Simulation summary

crystal	symmetry	case	functional	remark	result
orthorhombic WSTe	Pmma, No. 51	two-dimensional (2D) nanosheet, 2L	HSE06+D3	-	calculated band-gap energy 1.64 eV
tetragonal CaPd$_4$Ge$_2$	P4$_2$/mnm, No. 136	(001) slab, 3.9 Å thick	DFT-r2SCAN	-	calculated band-gap energy 0.00 eV
B2 PdIn	-	iron on the palladium site, site fraction 1/16	MS-B86bl	-	mean density of states in a window of roughly ±0.4 eV centred on E$_F$ 0.348 states/eV per atom; spin polarisation in the vicinity of the Fermi level -4.31 %; largest local magnetic moment (spin contribution) 2.324 Bohr magnetons
PtSbAs	P213	(001) surface, 6.2 Å film	N12-SX	doubtful: it includes the strain energy of another functional's geometry	γ$_{surf}$ 0.99 J/m2